compound; space group; case; method; remark; result; experimental value
MgGa2SiP4; I-4; -; G₀W₀@r2SCAN, before the exciton; -; theoretical E_g (G0W0, no excitonic correction) 2.27 eV; -
MoAgO3; Pm-3m, no. 221; neutral V_O, under oxygen-rich conditions; r²SCAN; -; energy of formation 4.36 eV; -
Ta2Se3; P21/m, no. 11; (10-1) surface; r²SCAN; -; E_vac − E_F 4.56 eV; -
Cu2PbO4; I41/a, no. 88; (110) surface; r2SCAN+U; -; γ_surf 1.24 J/m^2; -
TaTe2; C2/m; -; r2SCAN+D4; -; "mass density 8.89 g/cm³; energy relative to the most stable decomposition products -43 meV per atom; DOS(E_F) 0.28 per eV per atom"; TaTe2 (phase not stated): density = 9.4 g/cm³ (monoclinic)
ordered Hf0.5Zr0.5O2; P-4m2, no. 115; -; HSE; -; theoretical direct band gap 6.04 eV; -
Pd6LaLiB; F-43m, no. 216; (110) surface; r²SCAN; -; γ_surf 1.39 J/m^2; -
ZnPtIr2Ti2; Cmmm, no. 65; (311) surface; RPA, on RPBE's structures; -; RPA adsorption energy of CO -1.18 eV; -
GeSiO4; C2; -; r²SCAN; -; E_form -2.38 eV atom⁻¹; -
Li2Nb3O6; P-31m; -; r²SCAN; -; "mass density 5.52 g/cm³; energy relative to the most stable decomposition products 73 meV per atom; cohesive energy (E_coh) 6.18 eV atom⁻¹; DOS(E_F) 0.16 per eV per atom"; -
magnesium aluminate spinel; -; -; r²SCAN; -; "mass density 3.58 g/cm³; energy relative to the most stable decomposition products -41 meV per atom; cohesive energy (E_coh) 6.15 eV atom⁻¹"; density = 3.58 g/cm³ (spinel, transparent ceramic), cohesive energy = 6.101 eV per atom
In3NiCu4Te8; P-4, no. 81; -; r²SCAN; -; "mass density 6.05 g/cm³; energy relative to the most stable decomposition products 33 meV per atom; cohesive energy (E_coh) 3.13 eV atom⁻¹; DOS(E_F) 0.27 per eV per atom"; -
Ti16N17; P-6m2, no. 187; -; r2SCAN+rVV10; -; "rigidity modulus 197 GPa; E 483 GPa"; -
Ga2RhNiTh; P4/nmm, no. 129; (112) surface; r²SCAN; on (112), C next to Th, H to Rh and Th; "r²SCAN barrier height E_b for dissociative chemisorption of gaseous CH4 0.66 eV; dissociation barrier of adsorbed CH4 (r2SCAN) 0.94 eV; r²SCAN transition state energy for dissociative chemisorption of CH4 0.66 eV; E_ads(dissociated CH4, adjacent fragments, r2SCAN) -0.10 eV"; -
Al12Pt6Li2K; R-3m, no. 166; -; r²SCAN; -; theoretical E_g 0.00 eV; -
Hg4Ti2Te3S; P-3m1; (0001) surface; r²SCAN; -; γ_surf 0.05 J/m^2; -
Sr3Ru4O16; P-4; -; r2SCAN+U; the magnetic order is undecided; net spin moment 0.09 μB per atom; -
W9S17; C2/m; (001) surface, slab: large; the study of adsorption in HSE06 (starting from r2SCAN+rVV10's structures); -; CO adsorption energy (HSE06) -0.49 eV; -
Cr7Nb5O24; Cmm2; -; r²SCAN; the magnetic order is undecided; net spin moment 0.53 μB per atom; -
Ti2Hf2N3; R-3m, no. 166; -; r²SCAN; -; theoretical E_g 0.00 eV; -
BeZnMg2Te4; Pmn21, no. 31; -; a search for surface states (r2SCAN+rVV10); may differ on a face or cut of like energy; "theoretical portion of the bandgap spanned by surface states 0.12 eV; theoretical energy by which filled surface states extend into the bandgap 0.06 eV; theoretical energy depth to which empty surface states extend into the bandgap 0.05 eV"; -
Rb2ZrTe3O12; R-3m; -; r²SCAN; -; "rigidity modulus 83 GPa; E 201 GPa"; -
BeTi2Ge3Te; P4/nmm, no. 129; (001) surface; r²SCAN; -; E_vac − E_F 4.89 eV; -
MgNa2GeO4; I-4, no. 82; (100) surface; RPBE; on (100), nearest to Na and O; RPBE dissociative adsorption energy of H2 (adjacent fragments) 0.17 eV; -
Ra2Ba2O7; Pmma, no. 51; -; HSE; -; volume per atom 18.6 A^3/atom; -
Be7HgTe8; R3m, no. 160; -; r2SCAN+rVV10; -; volume per atom 23.9 A^3/atom; -
HfSe5; Cmcm, no. 63; -; r2SCAN+D4; -; E_form -0.75 eV atom⁻¹; -
ordered ZnSe0.75S0.25; P-43m, no. 215; As_Se; r2SCAN, against HSE06's band edges; -; "ionisation energy of the defect's deepest level with respect to the closer band edge 0.80 eV; acceptor level above the VBM 0.80 eV; acceptor-related photoluminescence band maximum ħω_max 1.48 eV"; -
NiAs-type SnCu; -; -; r²SCAN; -; "rigidity modulus 42 GPa; E 108 GPa"; -
Ca3Mg21Mn4O32; Cmmm; -; HSE; -; volume per atom 10.3 A^3/atom; -
Hf2O5H2; P21/c, no. 14; -; r²SCAN; -; E_form -2.84 eV atom⁻¹; -
MnTa(PO4)3; R-3; -; r2SCAN+U; -; E_form -2.53 eV atom⁻¹; -